Computed values

UNa₃Ge₂Te₆ in C2/m, #12 by r2SCAN+rVV10 -> distance to the next valence band of its spin 0.00 eV
lithium nickel manganese oxide Li₃Ni₃MnO₈ in P1̄, #2 by r2SCAN+U -> distance to the next valence band of its spin 0.15 eV
rubidium rhodium fluoride RbRhF₆ in R3̄, #148 by DFT (r2SCAN) -> distance to the next valence band of its spin 0.53 eV
DyNiSO₇H₃ in Pnma, #62 by r2SCAN+U -> distance to the next valence band of its spin 0.00 eV